{"formula": "CdGeN2", "sg": "P3m1", "case": "(11-20) surface, 4.9 Å film", "xc": "DFT-PBEsol", "mean distance to the nearest neighbour [Å]": 1.905, "distance between the film's outermost nuclei [Å]": 3.782, "shortest distance between two atoms [Å]": 1.762}
{"formula": "Mo3TlTe3", "sg": "P6_3/m", "case": "(0001) facet, 9.2 Å thick", "xc": "DFT-PBE", "mean distance to the nearest neighbour [Å]": 2.789, "distance between the film's outermost nuclei [Å]": 7.130, "shortest distance between two atoms [Å]": 2.437}
{"formula": "CsAgF3", "sg": "I4/mcm", "case": "(100) facet, 12.6 Å thick", "xc": "DFT (r2SCAN)", "mean distance to the nearest neighbour [Å]": 2.266, "distance between the film's outermost nuclei [Å]": 12.15, "shortest distance between two atoms [Å]": 2.004}
{"formula": "ordered Ta0.5Nb0.5P", "sg": "Pc", "case": "(010) facet, 18.7 Å thick", "xc": "DFT (r2SCAN)", "mean distance to the nearest neighbour [Å]": 2.501, "distance between the film's outermost nuclei [Å]": 17.81, "shortest distance between two atoms [Å]": 2.381}
{"formula": "TeO2", "sg": "P43212", "case": "(001) surface, 5.6 Å film", "xc": "DFT-PBEsol", "mean distance to the nearest neighbour [Å]": 1.907, "distance between the film's outermost nuclei [Å]": 4.043, "shortest distance between two atoms [Å]": 1.848}
{"formula": "InGaAlN3", "sg": "Cm", "case": "(010) facet, 14.7 Å thick", "xc": "DFT-PBEsol", "mean distance to the nearest neighbour [Å]": 1.922, "distance between the film's outermost nuclei [Å]": 13.18, "shortest distance between two atoms [Å]": 1.808}
{"formula": "Ni", "case": "(001) facet, 8.7 Å thick", "xc": "DFT-PBEsol", "mean distance to the nearest neighbour [Å]": 2.414, "distance between the film's outermost nuclei [Å]": 6.830, "shortest distance between two atoms [Å]": 2.405}
{"formula": "rutile WO2", "sg": "P42/mnm", "case": "(001) surface, 6.8 Å film", "xc": "DFT-PBE", "mean distance to the nearest neighbour [Å]": 1.938, "distance between the film's outermost nuclei [Å]": 5.219, "shortest distance between two atoms [Å]": 1.906}
{"formula": "tetrataenite (FeNi)", "case": "(110) facet, 3.5 Å thick", "xc": "DFT-PBEsol", "mean distance to the nearest neighbour [Å]": 2.392, "distance between the film's outermost nuclei [Å]": 1.692, "shortest distance between two atoms [Å]": 2.369}
{"formula": "Fe4Ni", "sg": "Fmmm", "case": "(010) surface, 8.0 Å film", "xc": "DFT-PBE", "mean distance to the nearest neighbour [Å]": 2.443, "distance between the film's outermost nuclei [Å]": 5.989, "shortest distance between two atoms [Å]": 2.408}
{"formula": "Ga5AsSb4", "sg": "Cm", "case": "(010) surface, 4.3 Å film", "xc": "DFT-PBEsol", "mean distance to the nearest neighbour [Å]": 2.532, "distance between the film's outermost nuclei [Å]": 2.921, "shortest distance between two atoms [Å]": 2.404}
{"formula": "Pt2Si", "sg": "I4/mmm", "case": "(101) surface, 6.6 Å film", "xc": "DFT-PBEsol", "mean distance to the nearest neighbour [Å]": 2.395, "distance between the film's outermost nuclei [Å]": 4.430, "shortest distance between two atoms [Å]": 2.362}
{"formula": "TaVN2", "sg": "P-6m2", "case": "(11-20) surface, 7.2 Å film", "xc": "DFT-PBE", "mean distance to the nearest neighbour [Å]": 2.038, "distance between the film's outermost nuclei [Å]": 5.718, "shortest distance between two atoms [Å]": 1.922}
{"formula": "MnPd4Zn", "sg": "P2_1/m", "case": "(010) facet, 4.1 Å thick", "xc": "DFT-PBE", "remark": "not the ground state", "mean distance to the nearest neighbour [Å]": 2.577, "distance between the film's outermost nuclei [Å]": 2.444, "shortest distance between two atoms [Å]": 2.521}
{"formula": "Heusler Ni2MgSn", "case": "(110) facet, 10.8 Å thick", "xc": "DFT-PBEsol", "mean distance to the nearest neighbour [Å]": 2.578, "distance between the film's outermost nuclei [Å]": 8.970, "shortest distance between two atoms [Å]": 2.476}
{"formula": "CsGaS2-mC16", "sg": "C2/c", "case": "(001) surface, 8.3 Å film", "xc": "DFT (r2SCAN)", "mean distance to the nearest neighbour [Å]": 2.541, "distance between the film's outermost nuclei [Å]": 7.292, "shortest distance between two atoms [Å]": 2.093}
{"formula": "MgCd3", "case": "(111) film, about 10 Å thick, with Pd for the outermost Cd", "xc": "DFT-PBE", "mean distance to the nearest neighbour [Å]": 2.740, "height between the outermost atoms [Å]": 7.353, "distance from a replaced site to the nearest atom of the rest of the film [Å]": 2.619}
{"formula": "ordered Hg0.5Mg0.5S", "sg": "P4/mmm", "case": "(110) facet, 10.7 Å thick", "xc": "DFT-PBEsol", "mean distance to the nearest neighbour [Å]": 2.612, "distance between the film's outermost nuclei [Å]": 8.398, "shortest distance between two atoms [Å]": 2.502}
{"formula": "Ni2GeSi", "sg": "P21/m", "case": "(001) surface, 11.5 Å film", "xc": "DFT-PBE", "mean distance to the nearest neighbour [Å]": 2.312, "distance between the film's outermost nuclei [Å]": 10.45, "shortest distance between two atoms [Å]": 2.270}
{"formula": "ordered In0.5Ga0.5Se", "sg": "Pm", "case": "nanosheet, 2 monolayers", "xc": "PBE+D3(BJ)", "mean distance to the nearest neighbour [Å]": 2.514, "height between the outermost atoms [Å]": 13.32, "mean spacing of the layers [Å]": 8.167}
{"formula": "Mg2Zn4S3Te3", "sg": "Cm", "case": "(010) facet, 12.4 Å thick", "xc": "DFT (r2SCAN)", "mean distance to the nearest neighbour [Å]": 2.398, "distance between the film's outermost nuclei [Å]": 11.44, "shortest distance between two atoms [Å]": 2.244}
{"formula": "rock-salt InN", "sg": "Fm-3m", "case": "(001) surface, 11.8 Å film", "xc": "DFT-PBE", "mean distance to the nearest neighbour [Å]": 2.331, "distance between the film's outermost nuclei [Å]": 9.364, "shortest distance between two atoms [Å]": 2.326}
{"formula": "delta′-LiAl3", "sg": "Pm-3m", "case": "(111) surface, 16.3 Å film", "xc": "DFT-PBE", "mean distance to the nearest neighbour [Å]": 2.813, "distance between the film's outermost nuclei [Å]": 14.23, "shortest distance between two atoms [Å]": 2.789}
{"formula": "NbFeCoSi", "sg": "F-43m", "case": "(110) facet, 6.2 Å thick", "xc": "DFT-PBEsol", "mean distance to the nearest neighbour [Å]": 2.426, "distance between the film's outermost nuclei [Å]": 4.266, "shortest distance between two atoms [Å]": 2.360}